Relaxed structures from a DFT study of interstitial C at the perfect 60° dislocation in C (Fd-3m)

They can include metastable forms and reference structures, such as a clean host or a free molecule. Learned potentials proposed many of the starting structures, and made any amorphous part.

The defect in the dipole's cell (C577, charge -1, net moment 1 μB), relaxed in r2SCAN:
577
Lattice="12.0139 -12.4428 -0.6618 14.2418 12.4428 0.4701 0 0 10.0687" pbc="T T T"
C 15.66 -0.238 -0.057
C 17.03 0.32 -0.054
C 12.991 -10.64 0.026
C 14.512 -10.136 0.044
C 10.168 -2.403 0.03
C 14.452 -2.344 0.021
C 11.54 -1.849 -0.009
C 15.855 -1.799 0.02
C 19.766 -1.389 0.029
C 10.17 -10.08 0.061
C 10.26 -8.551 0.098
C 14.611 -8.587 0.076
C 16.124 -8.093 0.108
C 11.712 -8.045 0.082
C 11.739 -6.506 0.091
C 16.131 -6.518 0.114
C 8.88 -6.014 0.146
C 13.184 -5.988 0.082
C 8.866 -4.512 0.131
C 13.144 -4.435 0.065
C 17.56 -4.404 0.135
C 10.259 -3.951 0.081
C 14.574 -3.908 0.064
C 18.706 -2.282 0.107
C 7.421 -2.124 0.141
C 7.447 -6.501 0.218
C 17.612 -5.988 0.153
C 19.028 -3.817 0.176
C 7.206 -0.684 0.198
C 6.018 -4.051 0.323
C 21.132 -1.533 0.345
C 4.587 -4.483 0.39
C 6.043 -2.594 0.358
C 25.534 -0.254 0.435
C 21.399 -0.025 0.429
C 3.34 -1.87 0.521
C 22.807 0.373 0.463
C 22.97 1.893 0.546
C 3.58 -0.316 0.631
C 0.781 0.257 0.638
C 5.087 0.116 0.695
C 20.221 2.549 0.696
C 20.238 4.013 0.73
C 21.672 4.454 0.667
C 5.444 1.66 0.755
C 18.81 6.47 0.835
C 18.865 2.018 0.871
C 7.199 2.152 0.905
C 7.137 3.78 0.884
C 8.639 4.363 0.931
C 17.398 4.469 0.911
C 8.61 5.98 0.914
C 17.381 5.981 0.905
C 19.11 0.551 0.982
C 10.329 1.785 1.045
C 11.757 2.337 1.046
C 16.086 2.38 1.024
C 11.652 3.896 1.002
C 15.996 3.927 0.974
C 13.096 4.424 0.999
C 13.066 5.978 0.984
C 10.108 6.508 0.956
C 14.52 6.495 0.971
C 14.561 8.04 0.984
C 10.136 8.095 0.965
C 16.019 8.548 0.965
C 11.667 8.584 0.996
C 11.808 10.138 1.032
C 16.127 10.092 1.006
C 13.317 10.639 1.047
C 9.229 -0.339 1.146
C 10.58 0.225 1.133
C 14.701 1.838 1.071
C 13.502 -0.263 1.184
C 14.896 0.279 1.17
C 10.833 -10.618 1.3
C 12.313 -10.113 1.298
C 12.414 -8.567 1.33
C 13.895 -8.06 1.336
C 13.917 -6.506 1.344
C 10.988 -4.454 1.341
C 15.338 -4.423 1.345
C 12.4 -3.92 1.316
C 12.291 -2.363 1.271
C 16.634 -2.306 1.346
C 9.44 -1.92 1.285
C 13.688 -1.826 1.257
C 17.824 -0.151 1.277
C 9.564 -8.032 1.379
C 9.59 -6.516 1.391
C 18.381 -6.503 1.438
C 11.019 -5.993 1.357
C 15.385 -5.991 1.359
C 8.162 -4.055 1.417
C 16.788 -3.878 1.369
C 8.127 -2.587 1.359
C 18.043 -1.727 1.365
C 6.729 -6.012 1.517
C 6.735 -4.535 1.531
C 19.851 -4.298 1.47
C 21.424 -3.793 1.543
C 21.6 -2.211 1.609
C 3.896 -3.949 1.686
C 3.967 -2.43 1.737
C 5.367 -2.016 1.7
C 23.158 -1.762 1.653
C 23.402 -0.208 1.707
C 24.888 0.276 1.718
C 20.599 0.526 1.654
C 22.299 2.422 1.845
C 7.131 -0.625 1.897
C 5.666 -0.499 1.934
C 1.438 -0.273 1.889
C 2.954 0.225 1.912
C 20.872 2.002 1.884
C 22.366 3.934 1.891
C 3.183 1.767 1.963
C 4.773 2.239 2.011
C 4.848 3.813 2.042
C 19.528 4.493 2.042
C 6.378 4.313 2.11
C 19.527 5.976 2.056
C 7.857 6.51 2.145
C 8.035 1.685 2.227
C 18.174 2.449 2.202
C 9.417 3.859 2.22
C 18.119 3.973 2.154
C 10.886 4.409 2.242
C 15.261 4.438 2.234
C 10.853 5.983 2.227
C 15.237 5.979 2.219
C 12.334 6.497 2.241
C 16.669 6.5 2.18
C 16.703 8.019 2.198
C 8.337 0.151 2.303
C 12.533 1.819 2.33
C 16.827 1.882 2.301
C 9.515 2.288 2.26
C 13.941 2.354 2.312
C 13.841 3.909 2.264
C 12.374 8.054 2.252
C 13.863 8.563 2.256
C 13.987 10.112 2.293
C 15.47 10.621 2.291
C 11.339 -0.286 2.427
C 12.727 0.257 2.412
C 12.991 -10.639 2.545
C 14.458 -2.341 2.549
C 11.541 -1.85 2.515
C 15.686 -0.235 2.478
C 17.082 0.336 2.475
C 10.16 -10.095 2.578
C 14.511 -10.134 2.562
C 10.254 -8.557 2.616
C 14.613 -8.583 2.594
C 16.129 -8.088 2.626
C 11.71 -8.049 2.599
C 11.738 -6.507 2.609
C 16.139 -6.507 2.632
C 13.185 -5.987 2.6
C 13.145 -4.434 2.585
C 10.26 -3.953 2.604
C 14.579 -3.904 2.585
C 10.17 -2.404 2.552
C 7.384 -2.045 2.571
C 15.87 -1.795 2.556
C 7.448 -6.502 2.738
C 8.882 -6.017 2.673
C 17.63 -5.974 2.671
C 8.868 -4.518 2.659
C 17.588 -4.37 2.653
C 19.093 -3.777 2.695
C 18.987 -2.18 2.656
C 6.021 -4.03 2.835
C 20.867 -1.643 2.834
C 4.59 -4.471 2.903
C 6.041 -2.555 2.859
C 21.149 -0.113 2.904
C 3.348 -1.87 3.045
C 25.538 -0.254 2.959
C 22.714 0.328 2.96
C 22.943 1.87 3.064
C 3.607 -0.322 3.165
C 5.189 0.117 3.233
C 0.779 0.256 3.16
C 20.227 2.54 3.235
C 21.674 4.454 3.188
C 5.477 1.662 3.278
C 20.24 4.012 3.255
C 18.811 6.482 3.349
C 7.195 2.146 3.423
C 7.139 3.779 3.404
C 8.639 4.362 3.449
C 17.39 4.492 3.421
C 8.61 5.977 3.43
C 17.377 5.996 3.412
C 18.88 2.016 3.506
C 16.076 2.391 3.542
C 11.649 3.895 3.519
C 15.99 3.937 3.487
C 13.094 4.424 3.516
C 13.064 5.978 3.5
C 10.107 6.507 3.471
C 14.519 6.496 3.488
C 14.56 8.041 3.501
C 10.129 8.093 3.479
C 11.662 8.583 3.514
C 16.019 8.55 3.482
C 16.13 10.093 3.528
C 10.533 0.225 3.639
C 10.318 1.782 3.56
C 14.696 1.842 3.586
C 11.752 2.334 3.562
C 11.802 10.136 3.557
C 13.316 10.638 3.57
C 9.14 -0.359 3.655
C 13.503 -0.261 3.696
C 14.892 0.281 3.684
C 10.825 -10.623 3.816
C 12.31 -10.114 3.815
C 12.413 -8.568 3.848
C 12.402 -3.919 3.834
C 12.294 -2.362 3.789
C 16.703 -2.295 3.845
C 9.42 -1.905 3.794
C 13.691 -1.825 3.775
C 17.906 -0.165 3.813
C 13.897 -8.058 3.853
C 9.565 -8.034 3.897
C 9.593 -6.52 3.909
C 13.921 -6.503 3.861
C 11.02 -5.994 3.875
C 15.393 -5.985 3.876
C 10.99 -4.455 3.858
C 15.35 -4.414 3.86
C 8.144 -4.015 3.919
C 16.815 -3.862 3.883
C 8.09 -2.501 3.86
C 18.193 -1.696 3.872
C 18.386 -6.499 3.956
C 6.731 -6.001 4.031
C 6.732 -4.522 4.043
C 19.867 -4.307 3.992
C 21.411 -3.809 4.066
C 21.511 -2.236 4.106
C 3.904 -3.943 4.204
C 5.412 -2.007 4.226
C 23.12 -1.765 4.152
C 23.352 -0.223 4.208
C 24.868 0.274 4.226
C 20.618 0.491 4.184
C 19.137 0.601 4.196
C 3.989 -2.422 4.259
C 1.435 -0.273 4.402
C 2.945 0.225 4.422
C 20.901 2.006 4.401
C 22.308 2.421 4.364
C 22.371 3.936 4.409
C 5.764 -0.533 4.513
C 3.182 1.769 4.474
C 4.775 2.243 4.524
C 4.85 3.817 4.557
C 6.379 4.316 4.627
C 19.523 4.516 4.556
C 19.528 5.991 4.57
C 18.132 2.566 4.716
C 9.415 3.855 4.738
C 18.093 4.037 4.663
C 10.852 5.982 4.744
C 15.236 5.984 4.736
C 7.86 6.507 4.663
C 16.668 6.508 4.696
C 16.705 8.026 4.714
C 8.034 1.662 4.756
C 12.532 1.821 4.846
C 16.81 1.909 4.809
C 9.514 2.28 4.779
C 13.939 2.356 4.828
C 13.84 3.912 4.781
C 10.885 4.407 4.76
C 15.259 4.444 4.751
C 12.333 6.497 4.758
C 12.369 8.053 4.77
C 13.861 8.562 4.773
C 13.984 10.111 4.811
C 15.467 10.62 4.808
C 11.338 -0.286 4.937
C 8.391 0.109 4.892
C 12.729 0.26 4.921
C 11.539 -1.849 5.026
C 15.662 -0.229 4.977
C 17.022 0.331 4.97
C 12.99 -10.64 5.062
C 10.157 -10.098 5.096
C 14.514 -10.135 5.079
C 10.253 -8.559 5.133
C 14.614 -8.583 5.111
C 16.131 -8.088 5.143
C 11.709 -8.049 5.116
C 11.739 -6.507 5.126
C 16.143 -6.505 5.148
C 13.187 -5.986 5.116
C 13.148 -4.432 5.099
C 10.259 -3.95 5.115
C 14.585 -3.901 5.098
C 10.167 -2.401 5.064
C 14.472 -2.34 5.055
C 15.898 -1.79 5.059
C 8.881 -6.01 5.181
C 17.634 -5.971 5.188
C 8.867 -4.509 5.165
C 17.598 -4.362 5.17
C 19.107 -3.776 5.218
C 19.029 -2.162 5.198
C 7.422 -2.122 5.176
C 7.206 -0.683 5.232
C 7.45 -6.493 5.252
C 4.588 -4.476 5.424
C 6.019 -4.047 5.358
C 6.044 -2.591 5.392
C 20.846 -1.652 5.365
C 21.193 -0.117 5.428
C 25.523 -0.256 5.472
C 22.709 0.316 5.482
C 3.342 -1.87 5.555
C 22.941 1.865 5.583
C 3.582 -0.316 5.666
C 5.088 0.116 5.729
C 0.778 0.256 5.674
C 20.221 2.58 5.734
C 21.675 4.465 5.701
C 5.445 1.66 5.79
C 20.243 4.036 5.764
C 19.06 0.674 5.923
C 18.833 2.121 5.934
C 7.199 2.152 5.94
C 7.138 3.779 5.919
C 17.38 4.518 5.942
C 8.611 5.975 5.949
C 17.371 6.008 5.933
C 18.808 6.483 5.87
C 11.651 3.897 6.037
C 15.987 3.945 6.006
C 8.64 4.361 5.966
C 13.094 4.425 6.033
C 13.065 5.979 6.018
C 10.106 6.506 5.991
C 14.519 6.497 6.006
C 14.56 8.04 6.018
C 10.126 8.091 6.001
C 16.019 8.549 5.999
C 11.655 8.582 6.031
C 16.129 10.092 6.04
C 10.329 1.785 6.08
C 14.697 1.845 6.104
C 11.756 2.338 6.08
C 16.074 2.396 6.062
C 11.778 10.135 6.066
C 13.307 10.638 6.081
C 9.229 -0.338 6.181
C 13.508 -0.26 6.22
C 10.58 0.226 6.168
C 14.905 0.287 6.206
C 10.823 -10.623 6.332
C 12.309 -10.114 6.331
C 12.401 -3.918 6.348
C 12.293 -2.361 6.301
C 9.44 -1.919 6.32
C 13.693 -1.823 6.286
C 17.868 -0.112 6.266
C 12.413 -8.568 6.363
C 13.897 -8.058 6.369
C 9.56 -8.034 6.411
C 9.59 -6.516 6.424
C 13.921 -6.503 6.377
C 11.018 -5.993 6.391
C 15.393 -5.984 6.391
C 10.988 -4.454 6.373
C 15.35 -4.411 6.373
C 16.815 -3.859 6.394
C 8.127 -2.585 6.394
C 16.702 -2.283 6.35
C 18.187 -1.674 6.384
C 18.385 -6.501 6.473
C 19.864 -4.309 6.513
C 8.163 -4.052 6.451
C 6.731 -6.005 6.552
C 6.737 -4.531 6.565
C 21.409 -3.807 6.593
C 21.506 -2.233 6.632
C 20.507 0.531 6.643
C 3.897 -3.948 6.722
C 5.368 -2.016 6.736
C 23.121 -1.764 6.67
C 23.349 -0.221 6.727
C 24.865 0.274 6.743
C 3.967 -2.43 6.773
C 7.132 -0.624 6.933
C 1.439 -0.274 6.921
C 2.955 0.224 6.946
C 20.859 2 6.905
C 22.286 2.415 6.871
C 22.362 3.933 6.922
C 5.666 -0.499 6.969
C 3.184 1.767 6.997
C 4.774 2.239 7.045
C 4.85 3.814 7.075
C 6.379 4.313 7.144
C 19.525 4.512 7.074
C 19.529 5.988 7.09
C 18.152 2.552 7.219
C 18.095 4.034 7.168
C 7.859 6.505 7.182
C 16.667 6.506 7.219
C 16.702 8.022 7.235
C 8.337 0.152 7.338
C 8.035 1.685 7.262
C 16.832 1.912 7.324
C 9.515 2.288 7.295
C 13.94 2.356 7.347
C 9.417 3.858 7.255
C 13.84 3.911 7.299
C 10.886 4.409 7.278
C 15.259 4.443 7.271
C 10.853 5.983 7.263
C 15.236 5.982 7.256
C 12.334 6.497 7.275
C 12.371 8.053 7.285
C 13.863 8.561 7.288
C 13.988 10.111 7.322
C 15.472 10.619 7.323
C 12.73 0.258 7.446
C 12.534 1.82 7.365
C 11.542 -1.849 7.546
C 11.341 -0.286 7.46
C 15.718 -0.225 7.51
C 17.145 0.362 7.509
C 12.99 -10.639 7.576
C 10.153 -10.095 7.609
C 14.511 -10.134 7.594
C 10.251 -8.558 7.648
C 14.612 -8.584 7.627
C 11.708 -8.049 7.632
C 11.737 -6.507 7.641
C 13.185 -5.987 7.632
C 13.146 -4.433 7.613
C 10.261 -3.952 7.637
C 14.579 -3.903 7.61
C 10.171 -2.404 7.585
C 14.46 -2.336 7.56
C 7.384 -2.045 7.606
C 15.876 -1.79 7.563
C 16.128 -8.089 7.659
C 16.138 -6.51 7.664
C 8.882 -6.015 7.706
C 17.626 -5.976 7.703
C 8.869 -4.518 7.692
C 17.581 -4.376 7.684
C 19.082 -3.78 7.729
C 18.935 -2.19 7.713
C 7.45 -6.501 7.771
C 4.59 -4.472 7.94
C 6.021 -4.031 7.87
C 6.041 -2.555 7.895
C 20.877 -1.631 7.902
C 21.099 -0.1 7.943
C 25.534 -0.255 7.981
C 22.692 0.334 7.987
C 3.348 -1.871 8.079
C 22.93 1.871 8.092
C 3.607 -0.323 8.199
C 0.778 0.256 8.187
C 20.195 2.524 8.243
C 21.672 4.457 8.217
C 5.189 0.117 8.267
C 5.477 1.661 8.312
C 20.245 4.009 8.278
C 18.841 2.069 8.386
C 7.139 3.779 8.439
C 18.811 6.481 8.387
C 7.195 2.146 8.458
C 15.992 3.936 8.524
C 8.64 4.362 8.484
C 17.39 4.493 8.46
C 8.61 5.977 8.467
C 13.065 5.978 8.536
C 17.377 5.995 8.456
C 10.108 6.507 8.509
C 14.52 6.495 8.524
C 14.561 8.04 8.536
C 10.131 8.094 8.52
C 16.02 8.548 8.518
C 11.665 8.583 8.545
C 10.319 1.781 8.595
C 14.701 1.842 8.619
C 11.753 2.333 8.597
C 16.082 2.388 8.574
C 11.65 3.895 8.554
C 13.095 4.423 8.551
C 11.811 10.137 8.571
C 16.13 10.092 8.562
C 13.32 10.637 8.589
C 9.141 -0.359 8.689
C 13.51 -0.26 8.727
C 10.534 0.224 8.673
C 14.904 0.281 8.715
C 10.829 -10.618 8.845
C 12.311 -10.113 8.847
C 12.295 -2.362 8.818
C 16.614 -2.318 8.84
C 9.421 -1.906 8.828
C 13.691 -1.824 8.801
C 12.413 -8.568 8.88
C 13.894 -8.061 8.886
C 9.563 -8.035 8.93
C 9.591 -6.521 8.942
C 13.916 -6.508 8.894
C 11.02 -5.995 8.908
C 15.382 -5.994 8.908
C 10.99 -4.455 8.891
C 15.333 -4.429 8.889
C 12.402 -3.92 8.866
C 16.776 -3.887 8.905
C 8.091 -2.502 8.895
C 18.004 -1.78 8.877
C 17.94 -0.202 8.913
C 18.38 -6.501 8.989
C 19.849 -4.293 9.029
C 8.143 -4.017 8.954
C 6.73 -6.007 9.065
C 6.732 -4.526 9.077
C 21.433 -3.789 9.112
C 21.647 -2.209 9.13
C 3.904 -3.946 9.241
C 23.174 -1.762 9.166
C 23.384 -0.207 9.23
C 24.88 0.278 9.248
C 3.988 -2.424 9.294
C 5.412 -2.008 9.261
C 20.664 0.511 9.281
C 1.434 -0.273 9.433
C 20.862 1.998 9.43
C 22.293 2.42 9.394
C 22.364 3.932 9.439
C 5.763 -0.534 9.548
C 2.944 0.225 9.454
C 3.181 1.768 9.508
C 4.774 2.242 9.558
C 4.847 3.815 9.591
C 19.525 4.496 9.586
C 19.527 5.978 9.605
C 19.349 -0.042 9.666
C 18.167 2.475 9.688
C 18.108 3.987 9.693
C 6.378 4.316 9.66
C 7.858 6.511 9.698
C 16.672 6.497 9.737
C 8.034 1.662 9.791
C 16.823 1.883 9.836
C 9.514 2.279 9.814
C 9.415 3.855 9.773
C 13.843 3.909 9.817
C 10.886 4.407 9.795
C 15.263 4.438 9.788
C 10.853 5.982 9.78
C 15.239 5.979 9.773
C 12.334 6.496 9.793
C 16.707 8.02 9.753
C 12.374 8.053 9.803
C 13.863 8.562 9.806
C 13.986 10.111 9.84
C 15.467 10.62 9.84
C 8.391 0.108 9.926
C 12.535 1.819 9.88
C 13.943 2.354 9.863
C 11.339 -0.287 9.969
C 12.73 0.258 9.954
